Simulation summary

BaSr2Zn4 (space group #71) was studied in PET-OMat-S (machine-learned potential) (remark: without LO-TO splitting), where its highest phonon wavenumber at q = 0 (without LO–TO splitting) equals 138 cm^-1.

GaAl4Sb2As3 (space group #119) was studied in SG4 (remark: without LO-TO splitting), where its highest phonon wavenumber at q = 0 (without LO–TO splitting) equals 361 cm^-1.

Within PBEsol, Ge2N2O (space group #36) (+2% [010] uniaxial strain, lateral dimensions fixed) (remark: without LO-TO splitting) is found to have a highest phonon wavenumber at q = 0 (without LO–TO splitting) of 877 cm^-1.

Within PBEsol, TaMoCo5Pt (space group #123) (remark: without LO-TO splitting) is found to have a highest phonon wavenumber at q = 0 (without LO–TO splitting) of 262 cm^-1.

Within SevenNet-0 (machine-learned potential), ZrW2HfC4 (space group #12) (remark: without LO-TO splitting) is found to have a highest phonon wavenumber at q = 0 (without LO–TO splitting) of 612 cm^-1.

Ti2Br5F (space group #38) was studied in rVV10 (remark: without LO-TO splitting), where its highest phonon wavenumber at q = 0 (without LO–TO splitting) equals 456 cm^-1.

silver bifluoride (AgHF2) (space group #194) was studied in SevenNet-0 (machine-learned potential) (remark: without LO-TO splitting), where its highest phonon wavenumber at q = 0 (without LO–TO splitting) equals 1527 cm^-1.

HgCu8 (space group #139) was studied in PBEsol (remark: without LO-TO splitting), where its highest phonon wavenumber at q = 0 (without LO–TO splitting) equals 232 cm^-1.

C18H14O2S2 (space group #2) was studied in rVV10 (remark: without LO-TO splitting), where its highest phonon wavenumber at q = 0 (without LO–TO splitting) equals 3125 cm^-1.

TlInCdGeTe4 (space group #23) was studied in PET-MAD-S 1.6 (machine-learned potential) (remark: without LO-TO splitting), where its highest phonon wavenumber at q = 0 (without LO–TO splitting) equals 218 cm^-1.

Within r2SCAN+D3(BJ), LuSbO4 (space group #88) (remark: without LO-TO splitting) is found to have a highest phonon wavenumber at q = 0 (without LO–TO splitting) of 747 cm^-1.

Cr2FeCo9N3 (space group #164) was studied in SevenNet-l3i5 (machine-learned potential) (remark: without LO-TO splitting), where its highest phonon wavenumber at q = 0 (without LO–TO splitting) equals 564 cm^-1.

Within PBEsol, Na2O8IBr (space group #119) (remark: without LO-TO splitting) is found to have a highest phonon wavenumber at q = 0 (without LO–TO splitting) of 870 cm^-1.

Within Stillinger-Weber (force field), CdHgSSe (space group P3m1) (-2.4% biaxial strain in the (0001) plane, other dimensions held) (remark: without LO-TO splitting) is found to have a highest phonon wavenumber at q = 0 (without LO–TO splitting) of 371 cm^-1.

MgTaAu6 (space group #123) was studied in HISS (remark: without LO-TO splitting), where its highest phonon wavenumber at q = 0 (without LO–TO splitting) equals 213 cm^-1.

LiIn2AsS2 (space group I-4m2) was studied in PBEsol (remark: without LO-TO splitting), where its highest phonon wavenumber at q = 0 (without LO–TO splitting) equals 377 cm^-1.

Within PBEsol, Sr2OPo (space group #129) (remark: without LO-TO splitting) is found to have a highest phonon wavenumber at q = 0 (without LO–TO splitting) of 384 cm^-1.

Within rVV10, C11H7AuIN (space group #2) (pressure: 4 GPa) (remark: doubtful: the cell isn't fully relaxed; without LO-TO splitting) is found to have a highest phonon wavenumber at q = 0 (without LO–TO splitting) of 3164 cm^-1.

Within MACE-MPA-0 (machine-learned potential), CsAgBr2I (space group #139) (remark: without LO-TO splitting) is found to have a highest phonon wavenumber at q = 0 (without LO–TO splitting) of 182 cm^-1.

Within PET-OMat-S (machine-learned potential), Ti3MoAl8 (space group Cm) (remark: without LO-TO splitting) is found to have a highest phonon wavenumber at q = 0 (without LO–TO splitting) of 392 cm^-1.

Within MACE-MPA-0 (machine-learned potential), Ba2MnTeO6 (space group P4/mmm) (remark: without LO-TO splitting) is found to have a highest phonon wavenumber at q = 0 (without LO–TO splitting) of 533 cm^-1.

Within PBEsol, U2SbN2 (space group #164) (remark: without LO-TO splitting) is found to have a highest phonon wavenumber at q = 0 (without LO–TO splitting) of 421 cm^-1.

MgZr4InC2 (space group P-6m2) was studied in PET-OMat-S (machine-learned potential) (remark: without LO-TO splitting), where its highest phonon wavenumber at q = 0 (without LO–TO splitting) equals 557 cm^-1.

Within LDA, Pb3SSe2 (space group #164) (-0.75% (0001) biaxial strain) (remark: without LO-TO splitting) is found to have a highest phonon wavenumber at q = 0 (without LO–TO splitting) of 206 cm^-1.

K2CaH4 (space group I4/mmm) was studied in LDA (remark: without LO-TO splitting), where its highest phonon wavenumber at q = 0 (without LO–TO splitting) equals 1353 cm^-1.

ordered GaP0.5As0.5 (space group #115) (fixed In2PAs cell) was studied in PBEsol+D3(BJ) (remark: without LO-TO splitting), where its highest phonon wavenumber at q = 0 (without LO–TO splitting) equals 277 cm^-1.

ScCu7O12 (space group #204) was studied in MACE-MPA-0 (machine-learned potential) (remark: without LO-TO splitting), where its highest phonon wavenumber at q = 0 (without LO–TO splitting) equals 530 cm^-1.

TaNi2Zn3 (space group P4/mmm) was studied in PBEsol (remark: without LO-TO splitting), where its highest phonon wavenumber at q = 0 (without LO–TO splitting) equals 251 cm^-1.

BeK2SiTeSe3 (space group #1) was studied in PET-MAD-S 1.6 (machine-learned potential) (remark: without LO-TO splitting), where its highest phonon wavenumber at q = 0 (without LO–TO splitting) equals 481 cm^-1.

Zn3TlFeO6 (space group #160) was studied in PET-OMat-S (machine-learned potential) (remark: without LO-TO splitting), where its highest phonon wavenumber at q = 0 (without LO–TO splitting) equals 558 cm^-1.

Within PBEsol, SrEu4Ag5 (space group #123) (remark: without LO-TO splitting) is found to have a highest phonon wavenumber at q = 0 (without LO–TO splitting) of 114 cm^-1.

Mg2Sn4CN (space group #164) was studied in PET-OMAD-S (machine-learned potential) (remark: without LO-TO splitting), where its highest phonon wavenumber at q = 0 (without LO–TO splitting) equals 274 cm^-1.